DFT results

At the rev-vdW-DF2 level, the surface reaction SiCl2CH3_ads → CH3_ads + SiCl2_ads over Cu(111) (remark: not checked against measurements) shows a reaction energy (each species adsorbed separately) of 0.94 eV.
At the r²SCAN+rVV10//rev-vdW-DF2 level, the reaction MoON* → MoO* + N* on Mo/N-terminated β-Mo2N(001) (remark: this method puts whole depositions too far uphill) shows a reaction energy (each species adsorbed separately) of 0.45 eV.
According to rev-vdW-DF2, the reaction Ru(C2H5)Cl(CO)3* + H* → RuCl(CO)3* + C2H6* on Al-terminated RuAl(100) (remark: this method puts whole depositions too far uphill) has a reaction energy (each species adsorbed separately) of -0.85 eV.
At the RPBE//rev-vdW-DF2 level, CH3C(CH3)CH3* → CH3CCH3* + CH3* on N/Ti-terminated TiN(100) (remark: not checked against measurements) shows a reaction energy (each species adsorbed separately) of 1.42 eV.
According to optB88-vdW//rev-vdW-DF2, the step in which adsorbed Sc(C2H5)Br2 and adsorbed H react to give adsorbed ScBr2 and adsorbed C2H6 on Al/Sc-terminated Al3Sc(111) (remark: this method puts whole depositions too far uphill) has a reaction energy (each species adsorbed separately) of 0.05 eV.
According to rev-vdW-DF2, SiClI* → SiCl* + I* on Ru/Si-terminated RuSi(110) with the CsCl structure (remark: not checked against measurements) has a reaction energy (each species adsorbed separately) of -0.40 eV.
According to RPBE//rev-vdW-DF2, cyclo[C(CHC)CHCHCHCHCH]* + * → cyclo[C(CC)CHCHCHCHCH]* + H* over Ru(10-15) (remark: not checked against measurements) has a reaction energy (each species adsorbed separately) of 0.17 eV.
According to rev-vdW-DF2, the reaction Al(acac)* → Al* + acac* on Al/Ir-terminated IrAl(110) (acac: acetylacetonate) (remark: this method puts whole depositions too far uphill) has a reaction energy (each species adsorbed separately) of 1.41 eV.
At the RPBE//r²SCAN+rVV10 level, the etch step (*N)3SiF + CHF3(g) → (*N)2SiF2 + *N(CHF2) (CHF3 breaking the Si-N back bond) on non-crystalline Si3N4 with areal densities of 4.3 fluorine atoms/nm² and 4.3 NH groups/nm² (Si site, starting coordination 1 F (1.58 Å) + 3 N (1.73, 1.77, 1.80 Å), rupture of the 1.73 Å bond, lateral cell area 1.16 nm²) (remark: not checked against measurements; its edge-sharing tetrahedra may be unusually reactive; one patch of a glass that a learned potential made; one site of one small amorphous model; the surface is metastable, as it has a lower form) shows a reaction energy (from the separated reactants to the product) of 1.68 eV.
According to RPBE//rev-vdW-DF2, the reaction CCHCC* → CHC* + C2* on Ir(211) (remark: not checked against measurements) has a reaction energy (each species adsorbed separately) of -0.86 eV.
At the RPBE//r²SCAN+rVV10 level, the etch step (*Ge)(*Si)(*SiCl)SiCl → the surface without it + SiCl2(g) (SiCl2 leaving, with its neighbour's Cl; Ge in place of one of the site's Si neighbours) on Cl-terminated Si(100)-(2×1), one Cl per dimer atom (1.18 nm² surface cell) (remark: not checked against measurements; for the first to leave a perfect terrace) shows a reaction energy (to the adsorbed products, before desorption) of 4.21 eV.
At the ωB97M-V//r²SCAN+rVV10 level, the reaction OH* + Hthd → thd* + H2O (Hthd = 2,2,6,6-tetramethyl-3,5-heptanedione (enol)) on methylated a-SiO2 representing SiOCH, with surface densities of 2.8 nm⁻² for Si-CH3 and 1.4 nm⁻² for OH (1.45 nm² supercell) (remark: not checked against measurements; one patch of a glass that a learned potential made; the slab may have a lower form) shows a reaction energy (from the separated reactants to the separated products) of -0.27 eV.
According to r²SCAN+rVV10//rev-vdW-DF2, the reaction HCO* → CO* + H* on Co/Si-terminated CoSi(100) (remark: not checked against measurements; the slab's lower magnetic state isn't used) has a reaction energy (each species adsorbed separately) of -0.82 eV.
At the r²SCAN+rVV10//rev-vdW-DF2 level, H–acac bond cleavage in adsorbed Hacac to give acac* and H* on the (0001) face of Co (Hacac: acetylacetone (enol), acac: acetylacetonate) (remark: not checked against measurements) shows a reaction energy (each species adsorbed separately) of -0.98 eV.
According to RPBE//r²SCAN+rVV10, the reaction Sn (adatom) + Si (top layer) → Sn (top layer) + Si (adatom) (an adatom's exchange into the top layer) on biaxially strained (−1.5%) clean Si(001)-(2×1) (2.29 nm² surface cell) (remark: not checked against measurements; a bare dimer is flat rather than buckled in some state) has a reaction energy of 0.28 eV.
According to HSE06-D3(BJ)//r²SCAN+rVV10, the reaction [C2F3O2]* + Hf(NMe2)4 → NMe2* + [C2F3O2]Hf(NMe2)3* (Hf(NMe2)4 = tetrakis(dimethylamido)hafnium) at a full inhibitor layer of CF3COOH (bound by CF3COOH + OH* → C2O2F3* + H2O; 4.2 per nm²), less one molecule per cell, on amorphous HfO2 with 6.7 OH/nm² (1.19 nm² supercell) (remark: not checked against measurements; in the adsorbed product the ligand only bridges to the surface; one patch of a glass that a learned potential made) has a reaction energy (from the separated reactants to the adsorbed products) of -0.42 eV.
According to rev-vdW-DF2, bond scission in adsorbed CH2N yielding HCN* + H* on the Si/Ti-terminated (131) plane of the C54 polymorph of TiSi2 (Miller indices for a < b < c) (remark: not checked against measurements; the surface itself rearranges) has a reaction energy (each species adsorbed separately) of 0.72 eV.
At the RPBE//rev-vdW-DF2 level, surface scission of the Al–N(CH3)3 bond, Al(N(CH3)3)* → Al* + N(CH3)3*, on CoAl(110) with mixed Al/Co termination (remark: this method puts whole depositions too far uphill) shows a reaction energy (each species adsorbed separately) of 0.82 eV.
According to RPBE//rev-vdW-DF2, SiBr3I_ads → SiBr2I_ads + Br_ads on silicon-terminated tetragonal WSi2(112) (remark: not checked against measurements; an adsorbate has partly split) has a reaction energy (each species adsorbed separately) of -1.47 eV.
According to optB88-vdW//rev-vdW-DF2, the reaction MoCp(CO)2(NO)* + H* → Mo(CO)2(NO)* + CpH* on Mo(110) (remark: this method puts whole depositions too far uphill) has a reaction energy (each species adsorbed separately) of 0.96 eV.
At the rev-vdW-DF2 level, the reaction C2H6* → 2 CH3* on Si-terminated TiSi(210) (axes b < c < a) (remark: not checked against measurements) shows a reaction energy (each species adsorbed separately) of 0.44 eV.
According to rev-vdW-DF2//r²SCAN+rVV10, the reaction O-H* + WF6 → O-WF5* + HF at a full inhibitor layer of aniline (bound by aniline + OH* → C6H6N* + H2O; 4.5 per nm²), less one molecule per cell, on amorphous Al2O3 with 7.2 OH per nm² (1.11 nm² cell) (remark: not checked against measurements; one patch of a glass that a learned potential made; other bonds change too; the slab has a lower form) has a reaction energy (from the separated reactants to the separated products) of 0.30 eV.
According to HSE06-D3(BJ)//r²SCAN+rVV10, the reaction O-H* + Ru(EtCp)2 → O-Ru(EtCp)* + EtCpH (Ru(EtCp)2 = bis(ethylcyclopentadienyl)ruthenium) at a full inhibitor layer of aniline (bound by aniline + OH* → C6H6N* + H2O; 2.7 per nm²), less one molecule per cell, on amorphous TiO2 with 4.1 OH/nm² (1.46 nm² supercell) (remark: not checked against measurements; one patch of a glass that a learned potential made; the separated products may be too high) has a reaction energy (from the separated reactants to the separated products) of 0.57 eV.
According to optB88-vdW//rev-vdW-DF2, *CH3CH2CH2CH → *CH3CH2CH2C + *H over W(110) (remark: not checked against measurements) has a reaction energy (each species adsorbed separately) of -0.86 eV.
According to r²SCAN+rVV10//rev-vdW-DF2, the reaction Mo(OH)* → MoO* + H* on Si-terminated Mo3Si(110) (remark: this method puts whole depositions too far uphill) has a reaction energy (each species adsorbed separately) of -0.01 eV.
At the r²SCAN+rVV10 level, the reaction MoCl5 → MoCl4* + Cl* at a full inhibitor layer of butanethiol (bound by BuSH + OH* → C4H9S* + H2O; 4.1 per nm²) on amorphous MoO3 with 4.1 OH per nm² (a model of molybdenum's native oxide) (1.46 nm² cell) (remark: not checked against measurements; a product has no bond to the surface, and might desorb; a surface atom is drawn up, over an unknown barrier; includes a rearrangement of the surface; may be too low, as electrons probably enter the slab's coarsely sampled conduction band; one patch of a glass that a learned potential made; other bonds change too) shows a reaction energy (from the separated reactants to the adsorbed products) of -0.59 eV.
At the r²SCAN+rVV10//rev-vdW-DF2 level, the reaction SiClI3* → SiI3* + Cl* on Si-terminated NiSi2(111) (remark: not checked against measurements) shows a reaction energy (each species adsorbed separately) of -1.34 eV.
According to rev-vdW-DF2, the reaction Ta(NH2)Br3* + H* → Ta(NH2)Br2* + HBr* on N-terminated ε-TaN(10-11) (remark: this method puts whole depositions too far uphill) has a reaction energy (each species adsorbed separately) of 2.11 eV.
According to r²SCAN+rVV10//rev-vdW-DF2, the surface reaction CH2CO_ads → CH2_ads + CO_ads over Rh(111) (remark: not checked against measurements; the slab's lower magnetic state isn't used) has a reaction energy (each species adsorbed separately) of -0.82 eV.
At the RPBE//rev-vdW-DF2 level, the loss of one H atom from adsorbed CH3CHCH to the Al/Ni-terminated NiAl(110) surface, leaving CH3CCH* and H* (remark: not checked against measurements) shows a reaction energy (each species adsorbed separately) of -0.21 eV.
At the optB88-vdW//rev-vdW-DF2 level, the reaction Ir(Cp)* + H* → Ir* + CpH* on Si-terminated IrSi(011) (axes b < a < c) (remark: this method puts whole depositions too far uphill) shows a reaction energy (each species adsorbed separately) of 0.76 eV.
According to r²SCAN+rVV10, the reaction Si-C + H2O → Si-OH + H-C of one molecule with one Si-C bond in hydrogenated amorphous SiCN with 21 atomic percent hydrogen (simulated as Si46N32C26H28) (3-bond average, typical sites) (remark: this method missed its lab check on reaction energies; the glass is a bond-switching model; this glass's gap and easiest reactions may be those of defects; many such bonds gave no path) has a reaction energy (from the free gas and the empty glass, negative if favourable) of -0.80 eV.